First-principles data

tetragonal In2Al2SbAs3 (space group P-4m2, No. 115); DFT-PBEsol; compression modulus: 59 GPa
tetragonal IrRh2Ga3 (space group P4/mmm, No. 123); DFT-PBEsol; compression modulus: 222 GPa
monoclinic Li2CdGeS2Se2 (space group C2, No. 5); DFT-PBEsol; compression modulus: 40 GPa
rhombohedral Na4SrAs2 (space group R-3m, No. 166); DFT-PBEsol; compression modulus: 29 GPa
monoclinic Ga4AlP2Bi3 (space group Cm, No. 8); PET-MAD-S 1.6 (machine-learned potential); compression modulus: 53 GPa
triclinic Ga6N2SbAs3 (space group P1, No. 1); PET-OMAD-S (machine-learned potential); compression modulus: 82 GPa
Pt4Pd4MgCd (space group C2/m); DFT-PBEsol (remark: doubtful: it relaxed to a cell whose proportions differ from the given one's by over 8%); compression modulus: 199 GPa
rhombohedral Ca4N2HI (space group R-3m, No. 166); PET-MAD-S 1.6+D3(BJ) (machine-learned potential); compression modulus: 53 GPa
LiBaSb (space group P4/nmm); PET-MAD-S 1.6 (machine-learned potential); compression modulus: 31 GPa
orthorhombic HfZr2Pt3Ni3Zn3 (space group Imm2, No. 44); DFT-PBEsol; compression modulus: 179 GPa
monoclinic Li2InBiTe4 (space group P2/m, No. 10); PET-OMAD-S (machine-learned potential); compression modulus: 32 GPa
monoclinic Ag2CS3 (space group P2_1/m, No. 11); SevenNet-0 (machine-learned potential); compression modulus: 24 GPa
orthorhombic TiTaW6 (space group Amm2, No. 38); EAM (force field); compression modulus: 253 GPa
cubic HfIr7 (space group Fm-3m, No. 225); MACE-MPA-0 (machine-learned potential); compression modulus: 332 GPa
TaH (space group Cccm); PET-OMAD-S (machine-learned potential); compression modulus: 219 GPa
monoclinic Cs2NaInI4 (space group P2/m, No. 10); PET-MAD-S 1.6 (machine-learned potential); compression modulus: 12 GPa